Calculated properties

Pb3Sb2O8 (C2/m) by r2SCAN+rVV10 => ΔEf -1.39 eV/atom
W2B3 (Cmcm) by MACE-MPA-0 (machine-learned potential) => softest optical mode frequency at q = 0 (negative if unstable) 54.75 cm^-1